At the GGA-PBEsol level, neutral Ni on the Hf site in tetragonal Hf-Rh-Ni-Zn compound HfRh$_{4}$NiZn$_{2}$ (space group P4/mmm) (32-atom cell, from the pure elements) shows a formation enthalpy of 3.13 eV.

According to r2SCAN meta-GGA, a neutral Zn vacancy in B2 TiZn (space group Pm-3m) (32-atom cell, Zn-rich) has a formation enthalpy of 2.02 eV.

At the r2SCAN meta-GGA level, a neutral Ga-on-Mg antisite in Ba2Mg2Ga (space group C2/c) (40-atom cell, from the pure elements) shows a formation enthalpy of -0.69 eV.

According to r2SCAN meta-GGA, a neutral H interstitial defect in tetragonal Zr-Cu compound Zr$_{5}$Cu$_{3}$ (space group P4/mmm) (32-atom cell, Cu-rich) (remark: doubtful: the cells may differ in a second way, such as a distortion that only some of them made, so their differences needn't come from the stated change) has a formation enthalpy of -0.76 eV.

At the PET-MAD-S 1.6 (machine-learned potential) level, a neutral Sc monovacancy in trigonal scandium niobium boride ScNb$_{2}$B$_{6}$ (space group P-31m) (54-atom cell, from the pure elements) shows a formation enthalpy of 3.85 eV.

At the GGA-PBEsol level, a neutral Sr-on-Sb antisite in SrPdSb (space group P63/mmc) (24-atom cell, from the pure elements) (remark: doubtful) shows a formation enthalpy of 2.24 eV.

At the rev-vdW-DF2 level, a neutral In-on-Al antisite in ScIn2AlO6 (space group R3) (40-atom cell, from the pure elements) (remark: doubtful: it includes the strain energy of another functional's geometry) shows a formation enthalpy of 4.38 eV.

According to HSE06 hybrid DFT, neutral Ir on the vanadium site (site 2 of 5) in tetragonal V-Mo-Ir compound V$_{14}$MoIr (space group P4/mmm) (32-atom cell, from the pure elements) (remark: doubtful: it includes the strain energy of another functional's geometry) has a formation enthalpy of -2.49 eV.

At the r2SCAN meta-GGA level, a neutral He interstitial defect in rhombohedral Na$_{3}$MoO$_{3}$F$_{3}$ (space group R3) (30-atom cell, from the pure elements) shows a formation enthalpy of 0.38 eV.

According to r2SCAN+D3(BJ), a neutral Cs vacancy in Cs2KRhCl6 (space group Fm-3m) (40-atom cell, from the pure elements) has a formation enthalpy of 5.37 eV.

According to LAK, a neutral Ta monovacancy in rhombohedral TaSiC$_{2}$ (space group R3m) (28-atom cell, from the pure elements) (remark: doubtful: it includes the strain energy of another functional's geometry) has a formation enthalpy of 2.82 eV.

According to GGA-PBEsol, neutral Cu on the Ni site (next to 6 Cu and 6 Ni) in tetragonal Ni-Cu compound Ni$_{5}$Cu$_{4}$ (space group I4/mmm) (27-atom cell, Ni-rich) has a formation enthalpy of -0.17 eV.

According to optPBE-vdW, neutral Ge on the vanadium site in cubic vanadium tungsten germanide V$_{6}$WGe (space group Pm-3) (32-atom cell, from the pure elements) (remark: doubtful: it includes the strain energy of another functional's geometry) has a formation enthalpy of 0.72 eV.

According to SG4, a neutral Pt monovacancy (next to 5 S and 1 Te) in a sheet of Pt$_{3}$TeS$_{5}$ (27-atom cell, from the pure elements) (remark: doubtful: it includes the strain energy of another functional's geometry) has a formation enthalpy of 2.17 eV.

According to vdW-DF, a neutral Se vacancy (next to 3 Cd and 3 Mg) in MgCd2Sn2Se5 (space group Cm) (30-atom cell, from the pure elements) (remark: doubtful: it includes the strain energy of another functional's geometry) has a formation enthalpy of 2.37 eV.

At the HSE06 hybrid DFT level, neutral Ge on the Au site (5-fold site) in tetragonal strontium gold tin germanide Sr$_{2}$Au$_{3}$Sn$_{4}$Ge (space group P-4m2) (30-atom cell, from the pure elements) (remark: doubtful: it includes the strain energy of another functional's geometry) shows a formation enthalpy of 1.36 eV.

According to r2SCAN meta-GGA, a neutral As-on-P antisite in Y8As4P3S (space group R-3m) (32-atom cell, from the pure elements) has a formation enthalpy of 0.14 eV.

According to r2SCAN+SOC, neutral Au on the Ca site in hexagonal calcium gold copper phosphide Ca$_{2}$AuCuP$_{2}$ (space group P-6m2) (24-atom cell, from the pure elements) has a formation enthalpy of 3.50 eV.

According to HSE06 hybrid DFT, a neutral Nb vacancy (site 1 of 2) in TaNb2WP4 (space group Pmm2) (32-atom cell, from the pure elements) (remark: doubtful: it includes the strain energy of another functional's geometry) has a formation enthalpy of 4.40 eV.

At the r2SCAN meta-GGA level, a neutral Fe monovacancy in tetragonal Fe-Pt-Ni compound FePt$_{2}$Ni (space group P4mm) (32-atom cell, from the pure elements) shows a formation enthalpy of 1.52 eV.

According to HSE06 hybrid DFT, neutral Sc on the Lu site in rhombohedral yttrium lutetium scandium oxide YLuSc$_{2}$O$_{6}$ (space group R3) (40-atom cell, from the pure elements) (remark: doubtful: it includes the strain energy of another functional's geometry) has a formation enthalpy of 0.04 eV.

According to AM05, a neutral iron-on-molybdenum antisite in Mo₂FeCsO₈ (space group P3̄) (pure-element reservoirs, 36-atom supercell) (remark: not the ground state; doubtful: it includes the strain energy of another functional's geometry) has a formation enthalpy of 4.84 eV.

According to HSE06 hybrid DFT, neutral Mo on the Rh site (next to 4 Mo and 8 Rh) in orthorhombic Mo-Rh compound MoRh$_{2}$ (space group Cmcm) (36-atom cell, Rh-rich) (remark: doubtful: it includes the strain energy of another functional's geometry) has a formation enthalpy of 1.37 eV.

At the HSE06 hybrid DFT level, a neutral Ag vacancy (site 1 of 4) in Ag7In3 (space group P-1) (30-atom cell, In-rich) (remark: doubtful: it includes the strain energy of another functional's geometry) shows a formation enthalpy of 0.41 eV.

According to MACE-MPA-0 (machine-learned potential), a neutral N interstitial defect in orthorhombic magnesium ruthenium arsenide MgRuAs (space group Pnma) (24-atom cell, from the pure elements) has a formation enthalpy of 0.62 eV.

According to GGA-PBEsol, a neutral Te monovacancy (next to 1 Cd, 2 Mg and 1 Zn) in orthorhombic magnesium cadmium zinc telluride Mg$_{2}$CdZnTe$_{4}$ (space group Amm2) (48-atom cell, from the pure elements) has a formation enthalpy of 2.65 eV.

According to optB88-vdW, a neutral Sn-on-In antisite in Ni3InSnS2 (space group R-3m) (28-atom cell, from the pure elements) (remark: doubtful: it includes the strain energy of another functional's geometry) has a formation enthalpy of 0.21 eV.

At the r2SCAN meta-GGA level, neutral Ni on the Ti site (site 2 of 2) in tetragonal titanium nickel arsenide Ti$_{3}$Ni$_{4}$As$_{4}$ (space group I-42m) (33-atom cell, from the pure elements) shows a formation enthalpy of 3.43 eV.

According to GGA-PBEsol, a neutral Y interstitial in tetragonal Sr-Ca-Y-Pt compound SrCa$_{2}$YPt (space group P4/mmm) (30-atom cell, from the pure elements) (remark: doubtful: the cell, or its vacuum, may be too small for this result) has a formation enthalpy of 0.13 eV.

At the PET-OMAD-S (machine-learned potential) level, a neutral N vacancy (next to 6 Nb) in ZrNb3N4 (space group P-6m2) (32-atom cell, from the pure elements) shows a formation enthalpy of 2.41 eV.

At the vdW-DF2 level, neutral Zr on the Nb site in trigonal zirconium titanium niobium nitride ZrTi$_{4}$NbN$_{6}$ (space group P3m1) (48-atom cell, from the pure elements) (remark: doubtful: it includes the strain energy of another functional's geometry) shows a formation enthalpy of -1.13 eV.

At the r2SCAN+rVV10 level, a neutral O interstitial defect in tetragonal Fe-Co-Al compound Fe$_{4}$CoAl$_{5}$ (space group P4/mmm) (40-atom cell, from the pure elements) (remark: doubtful: it includes the strain energy of another functional's geometry) shows a formation enthalpy of -2.69 eV.